Simulation summary

Compound, Space group, System, Functional, Remark, Result
indium on the hafnium site near the interface of a-HfO2 on a-In2O3, -, "2.2 Å into the amorphous HfO2 from interface 1, at a site bonded to 6 O", HISS, one site in one model; involves a charge at which the stack's own anions bond to each other; the same calculation in HSE06 missed its lab check, effective correlation energy U (charge 0) -1.03 eV
Al3Ta, No. 139, "D022 structure, under a constant hydrostatic tension of 2 GPa, in tension along [001], other stresses relaxed, stress and strain counted from the hydrostatic state", DFT (r2SCAN), past the first instability in r2SCAN, "transverse strain (perpendicular to the load and to [100], at 15% tensile strain) -1.2 %; transverse strain (perpendicular to the load and to [100], at 17.5% tensile strain) -1.3 %; transverse strain (perpendicular to the load and to [100], at 20% tensile strain) -1.5 %; transverse strain (perpendicular to the load and to [100], at 22.5% tensile strain) -1.6 %; transverse strain (perpendicular to the load and to [100], at 25% tensile strain) -1.6 %; transverse strain (perpendicular to the load and to [100], at 27.5% tensile strain) -1.7 %"
HfZrO4, Pc, "C on O's site next to Si on Hf's site, polar orthorhombic phase, Hf and Zr in alternate (001) planes, charge -1, spin 1/2, on the O site with 2 Hf and 2 Zr at a mean 2.19 Å, about C1 symmetry, nucleus: O with 2 Hf at 2.07 to 2.12 Å and 1 Zr at 2.14 Å, 4.39 Å from the atom with the most spin", DD-PBE0 on HSE06 geometries, this charge is never the stable one, isotropic ¹⁷O hyperfine coupling a -8.71 MHz; axial ¹⁷O hyperfine coupling b (A∥ = a + 2b) -2.30 MHz; quadrupole coupling eQVzz/h of ¹⁷O 1.67 MHz; net spin on the atom (in its Voronoi cell) 0.013 electrons
the reaction Mo(CH2CHCH2)(Cp)* → Mo(CH2CHCH2)* + (Cp)* on Mo(111), -, -, harmonic transition-state theory on optB88-vdW//rev-vdW-DF2, "the same calculation in rev-vdW-DF2 missed its lab check on barriers; an adsorbate's ring lies on the surface, and has nearly left its metal; DFT didn't follow the whole path", log10 of the forward rate constant in s⁻¹ (200 °C) 2.8; log10 of the forward rate constant in s⁻¹ (300 °C) 4.6; log10 of the forward rate constant in s⁻¹ (400 °C) 5.8
reaction AlH(hfac)* → AlH* + hfac* on Al/Cu-terminated θ-CuAl2(101), -, hfac: hexafluoroacetylacetonate, harmonic transition-state theory on RPBE//rev-vdW-DF2, the saddle has no imaginary mode on a rigid slab, log10 of the forward rate constant in s⁻¹ (200 °C) -0.2; log10 of the forward rate constant in s⁻¹ (300 °C) 2.2; log10 of the forward rate constant in s⁻¹ (400 °C) 3.9
gas-phase formation of Si(CH3)4 and Al(CH3)2F from SiF(CH3)3 and Al(CH3)3 via ligand exchange, -, -, ωB97M-V//ωB97X-D3(BJ), not checked against measurements, reaction enthalpy at 298 K -43.2 kJ/mol; Gibbs energy of reaction at 100 °C and 1 bar -39.7 kJ/mol; Gibbs energy of reaction at 200 °C and 1 bar -39.2 kJ/mol; Gibbs energy of reaction at 300 °C and 1 bar -38.7 kJ/mol; Gibbs energy of reaction at 400 °C and 1 bar -38.3 kJ/mol
the reaction (CH3)3CNH2* → CH3C(CH2)(CH3)NH2* + H* on Ir(111) precovered with 1.9 (MeCp) per nm², -, 1.61 nm² cell, rev-vdW-DF2, -, C-H distance in the transition state (breaking bond) 1.48 Å; magnitude of the transition state's imaginary frequency (rigid slab) 830 cm-1; net Bader charge on the adsorbate in the transition state 0.14 e; zero-point correction to the forward barrier -0.13 eV
In-Ga-O in the amorphous phase (In:Ga at. ratio 1:5), -, "O atom (bonded to 2 Ga at 1.79 to 1.80 Å), defect-free, quenched sample 3", DFT (r2SCAN), such values missed their lab check; a learned potential made the glass, quadrupole coupling C_Q of ¹⁷O -6.95 MHz; field-gradient asymmetry η 0.22
O3SrTi, No. 221, "(111) cleavage, cubic perovskite structure, a cut that shares one atomic plane's atoms between the two sides, with O outermost on one side and Sr and O on the other", DFT (r2SCAN), "in r2SCAN the structure is unstable, or nearly so, even before it's strained; this cut was chosen for its relaxed work, and a flat one may break fewer bonds", traction (at a rigid opening of 1.4 Å) 19.9 GPa; traction (at a rigid opening of 1.9 Å) 11.0 GPa; traction (at a rigid opening of 2.6 Å) 4.48 GPa; traction (at a rigid opening of 3.6 Å) 1.26 GPa
C-type (bixbyite) Y2O3(111) without adsorbates, -, "Br atom (bonded to 3 Y of the surface) of reacted HBr (split into Br (on Y) and H (on O)), coverage 0.52 per nm²", HSE06 ΔSCF on r2SCAN+rVV10 geometries, "its lab check passed, but had no case like this; other products may be lower", "core-level Br 3d5/2 binding energy (from the vacuum level of the adsorbate-free surface, calibrated to one measured line) 73.74 eV"
4H-CSi, No. 186, "Be–Mg defect pair (Be_Si–Mg_Si), 4H polytype, charge 0, spin 1, on the hexagonal site of Si and the hexagonal site of Si, about C1 symmetry, nucleus: Mg with 4 C at 2.13 to 2.16 Å, part of the defect, 2.13 Å from the atom with the most spin", DD-PBE0 on HSE06 geometries, may be spin-contaminated; the isotropic part lacks core polarization, isotropic ²⁵Mg hyperfine coupling a 9.38 MHz; axial ²⁵Mg hyperfine coupling b (A∥ = a + 2b) 0.85 MHz
O_i point defect near the interface of a-Hf0.5Zr0.5O2 on a-SiO2, -, "1.2 Å into the amorphous Hf0.5Zr0.5O2 from interface 1, bonded to 3 Zr at charge +1, bonded to 3 Zr at charge -2, Fermi level at the VBM of amorphous Hf0.5Zr0.5O2, against O2 molecules", DFT (r2SCAN), one site in one model; includes a wider rearrangement of the stack; the defect moves or rebonds away from this site; not checked against measurements, formation energy (charge -1) 1.78 eV; formation energy (charge -2) 2.45 eV
CMo, No. 187, "Ni replacing C (Ni_C), rich limits set by the pure elements or spontaneous vacancies, ignoring other compounds", optB86b-vdW on r2SCAN geometries, not checked against measurements, "solution energy (Mo-rich, Ni from bulk Ni) 4.17 eV; solution energy (C-rich, Ni from bulk Ni) 4.62 eV"
silicon dangling bond back-bonded to one oxygen and two germanium atoms near the interface of HfO2/SiO2 on Si0.75Ge0.25(001) biaxially strained to match silicon, -, "0.4 Å into the Si0.75Ge0.25 from interface 4, the lower (001) face of Si0.75Ge0.25 against SiO2, total charge 0, reaction: Si• + HF → Si-F + H", RPBE, "one path at one site in one model; the released atom ends up bonded, not free; an end point may not be fully relaxed; the path dips below its start; not checked against measurements", energy of the initial state relative to the neutral dangling bond alone and HF in the gas -0.29 eV
an O vacancy with 2 N in place of 2 O beside it near the interface of monoclinic HfO2(001) on amorphous SiO2, -, 0.7 Å into the monoclinic HfO2 from interface 1, TASK, one site in one model; involves a charge at which two N have bonded as N2 or its anion; the defect moves or rebonds away from this site; the same calculation in HSE06 missed its lab check, transition level above valence band of monoclinic HfO2 (+6/+5) 0.23 eV
O vacancy near the interface of SiO2 on a Si0.5Ge0.5(001) layer strained to the Si lattice, -, "0.9 Å into the Si0.5Ge0.5 from interface 1, total charge 0, reaction: among the atoms of Si-Si + NH3, a step that breaks N-H and forms Si-H", r2SCAN+rVV10, one path at one site in one model; not checked against measurements, energy of the initial state relative to the neutral site alone and NH3 in the gas -0.58 eV; energy of the final state relative to the neutral site alone and NH3 in the gas -1.00 eV
"ZrO2:N,Cl in the polar Pca21 orthorhombic phase, 1.56% N and 1.56% Cl anion-site substitution", -, "stress-free, Zr32O62NCl cell, lowest unconstrained path found for polarization reversal in 32 formula units", r2SCAN+rVV10, not checked against measurements, switching barrier 42.6 meV per formula unit
AlN, -, "Li–O defect pair (Li_Al–O_N), charge +1, spin 1, about Cs symmetry", r2SCAN on HSE06 geometries, -, net spin on all the Al atoms 0.00 electrons; net spin on all the Li atoms 0.07 electrons; net spin on all the N atoms 1.92 electrons; net spin on all the O atoms 0.00 electrons
Ru(0001) surface with a (2×2) overlayer of O in hcp hollows at 0.25 ML coverage, -, "band of the Ru-O stretch of O bonded to three Ru and Ti (the lower in wavenumber of 2 such; 2 modes per cell) at the reacting site after the step Ti(NMe2)4 → Ti(NMe2)3* + NMe2*, 1.0 nm² cell", r2SCAN+rVV10, the product may have lower forms, mean length of the stretching bonds 2.091 Å; Cartesian force constant between the bond's two atoms (along the bond) 5.6 eV/Å²; share of the named motion in the band 76 %
amorphous Ga-Zn oxide (Ga:Zn = 5:1), -, "O atom (bonded to 4 Ga; 3.33 Å from the defect) at an O vacancy holding one H (charge -1; as H on metal; the missing O was bonded to 3 Ga; nearest metals Ga at 1.6 Å, Ga at 1.7 Å, Ga at 2.2 Å, Ga at 3.2 Å and Ga at 3.3 Å)", DFT (r2SCAN), "not checked against measurements; a learned potential made the glass; metals trap two of the electrons; without the cell's charged background, about 0.2 eV higher per unit of positive charge; with the core hole its sign may differ", initial-state O 1s binding-energy shift (relative to its element's mean in the defect-free film) -0.08 eV; initial-state O 1s binding-energy shift (relative to the same atom without the defect) 0.06 eV
free-standing (-111) slab of monoclinic (P21/c) ZrO2 with 6 cation layers, -, "with 2 H2O taken up on each face, doped with 1 La for Zr and 1 interstitial H per 44 Å² cell, dopants in the second cation layer", r2SCAN on r2SCAN+rVV10 geometries, the same calculation in r2SCAN+rVV10 missed its lab check, segregation energy from the film's middle (negative if favorable) -0.116 eV per La
H-terminated Si0.5Ge0.5(100)-(2×1) with one H per dimer atom, -, "reaction Si-H* + SiCl4 → Si-SiCl3* + HCl (ligand exchange on a hydrogen-ended surface), 1.22 nm² cell", transition-state theory on RPBE//r2SCAN+rVV10, not checked against measurements; one random arrangement of the alloy, "log10 of the rate of crossing the barrier in s⁻¹ (from the gas at 1 Torr, per free site, 100 °C) -34.2; log10 of the rate of crossing the barrier in s⁻¹ (from the gas at 1 Torr, per free site, 200 °C) -26.5; log10 of the rate of crossing the barrier in s⁻¹ (from the gas at 1 Torr, per free site, 300 °C) -21.5; log10 of the rate of crossing the barrier in s⁻¹ (from the gas at 1 Torr, per free site, 400 °C) -17.9"
"OH-covered monoclinic HfO2(-111) (2.3 terminal OH nm⁻², 2.3 bridging OH nm⁻²)", -, "band of the torsion of OH bonded to Hf (mixed with the motion of the slab's own bonds; one mode per cell) at the reacting site before the step O-H* + TaCl5 → O-TaCl4* + HCl, 1.3 nm² cell", DFT (PBEsol), "not checked against measurements; less sure, as it couples to atoms that were held", "infrared intensity (per cell, field normal to the surface) 30 km/mol"
non-crystalline In2O3, -, "In atom (bonded to 5 O and 1 H; to 6 O without the defect; 2.44 Å from the defect) at interstitial H (charge -1; as H on metal; nearest metals In at 2.0 Å, In at 2.1 Å, In at 2.4 Å, In at 2.8 Å and In at 3.3 Å)", DFT (r2SCAN), "not checked against measurements; a learned potential made the glass; usually not the lowest form at this charge; without the cell's charged background, about 0.2 eV higher per unit of positive charge; with the core hole its sign may differ", initial-state In 1s binding-energy shift (relative to its element's mean in the defect-free film) 0.15 eV; initial-state In 1s binding-energy shift (relative to the same atom without the defect) 0.13 eV